Calculated properties

[r²SCAN] Hf2TiC3 [P-3m1], dilute Cl solute: solution energy of Cl on the C site = -1.11 eV, solution energy of Cl on the C site at saturation = 1.40 eV, Cl_C defect relaxation volume ΔV_rel = 10.5 Å^3
[r²SCAN] Zr2TaC3 (zirconium tantalum carbide) [I4/mmm], chlorine dissolved at low concentration: solution energy of Cl on the C site = -0.17 eV, solution energy of Cl on the C site at saturation = 2.63 eV, Cl_C defect relaxation volume ΔV_rel = 12.0 Å^3
[r²SCAN] δ-WC, chlorine dissolved at low concentration: solution energy of Cl on the C site = 2.87 eV, solution energy of Cl on the C site at saturation = 4.26 eV, Cl_C defect relaxation volume ΔV_rel = 7.4 Å^3
[r²SCAN] Hf3ZrC2 (hafnium zirconium carbide) [R-3m], chlorine dissolved at low concentration: solution energy of Cl on the C site = -0.58 eV, solution energy of Cl on the C site at saturation = 2.65 eV, Cl_C defect relaxation volume ΔV_rel = 6.1 Å^3
[r²SCAN] ZrTa3C4 (zirconium tantalum carbide) [I4/mmm], chlorine dissolved at low concentration: solution energy of Cl on the C site = 1.71 eV, solution energy of Cl on the C site at saturation = 4.02 eV, Cl_C defect relaxation volume ΔV_rel = 12.5 Å^3
[r²SCAN] rock-salt TaC, chlorine dissolved at low concentration: solution energy of Cl on the C site = 2.75 eV, solution energy of Cl on the C site at saturation = 4.51 eV, Cl_C defect relaxation volume ΔV_rel = 11.6 Å^3
[r²SCAN] Zr5NbC6 [C2/m], dilute Cl solute: solution energy of Cl on the C site = -0.50 eV, solution energy of Cl on the C site at saturation = 2.19 eV, Cl_C defect relaxation volume ΔV_rel = 10.6 Å^3
[r²SCAN] Hf4AlC2 (hafnium aluminum carbide) [Cmcm], chlorine dissolved at low concentration: solution energy of Cl on the C site = -1.47 eV, solution energy of Cl on the C site at saturation = 1.49 eV, Cl_C defect relaxation volume ΔV_rel = 8.6 Å^3
[r²SCAN] TiVC2 (titanium vanadium carbide) [R-3m], chlorine dissolved at low concentration: solution energy of Cl on the C site = 0.90 eV, solution energy of Cl on the C site at saturation = 2.95 eV, Cl_C defect relaxation volume ΔV_rel = 11.8 Å^3
[r²SCAN] Nb4AlC2 (niobium aluminum carbide) [Cmcm], chlorine dissolved at low concentration: solution energy of Cl on the C site = 1.34 eV, solution energy of Cl on the C site at saturation = 3.51 eV, Cl_C defect relaxation volume ΔV_rel = 9.8 Å^3
[r²SCAN] V5Ga2C3 (vanadium gallium carbide) [R-3m], chlorine dissolved at low concentration: solution energy of Cl on the C site = 2.78 eV, solution energy of Cl on the C site at saturation = 4.91 eV, Cl_C defect relaxation volume ΔV_rel = 10.4 Å^3